DFT results

| Compound | Symmetry | System | Theory | Result | experiment |
|---|---|---|---|---|---|
| AlSi<sub>3</sub>C<sub>3</sub> | P6<sub>3</sub>/mcm | - | r²SCAN | mass density 3.14 g/cc; crystal binding energy relative to isolated atoms 5.76 eV atom⁻¹; Fermi-level density of states 0.03 per eV per atom | - |
| Mo<sub>4</sub>LiN<sub>5</sub> | R3m | - | r²SCAN | B<sub>0</sub> 252 GPa | - |
| CdF<sub>2</sub> | P4<sub>2</sub>/mnm | - | r²SCAN | magnetic moment 0.00 μ_B/atom | - |
| KYMg4Se4S2 | P-3m1 | temperature: 300 | r²SCAN | largest principal value of the r2SCAN BTE lattice thermal conductivity tensor at room temperature 10.00 W/mK; isotopically pure average lattice thermal conductivity at room temperature (r2SCAN, BTE) 7.80 W/mK; four-phonon contribution to the total scattering rate of heat-carrying phonons at room temperature (BTE, r2SCAN) 13.0 %; phonon mean free path at 50% cumulative lattice thermal conductivity at room temperature (BTE, r2SCAN) 31.3 nm; κ<sub>ph</sub>,a (300 K, r2SCAN BTE) 10.00 W/mK; κ<sub>ph</sub>(300 K) parallel to b from the Peierls–Boltzmann equation at the r²SCAN level 10.00 W/mK | - |
| Sr<sub>4</sub>SiBi<sub>4</sub> | P-43n | - | r²SCAN+rVV10 | B<sub>0</sub> 35 GPa | - |
| B2 IrAl | Pm-3m | - | r²SCAN | mass density 13.58 g/cc; energy above the convex hull of competing phases -130 meV per atom; crystal binding energy relative to isolated atoms 6.39 eV atom⁻¹; Fermi-level density of states 0.18 per eV per atom | density = 13.709 g/cm³ (X-ray) |
| NbB2 | I41/amd | - | phonons alone in r²SCAN, at 300 K | mean free path of conduction electrons at room temperature with the r2SCAN meta-GGA 7.1 nm | - |
| Ag2NiGa2Te5 | C2 | - | r²SCANh | volume per atom 29.6 Å3/atom | - |
| Sn<sub>3</sub>PtSe<sub>4</sub>S<sub>4</sub> | P-3m1 | - | r²SCAN+rVV10 | calculated band gap 0.40 eV | - |
| ordered RbTa<sub>0.5</sub>Nb<sub>0.5</sub>O<sub>3</sub> | R3m | - | r²SCAN | volume per atom 13.5 Å3/atom | - |
| Be<sub>2</sub>LiBO<sub>4</sub> | I-42m | temperature: 300 | HSE06 | BTE-predicted c-direction phonon thermal conductivity κ<sub>ph</sub> at room temperature in HSE06 92.08 W/mK | - |
| ordered Ga<sub>0.25</sub>Al<sub>0.75</sub>As | P-43m | - | HSE06 | magnetic moment 0.00 μ_B/atom | - |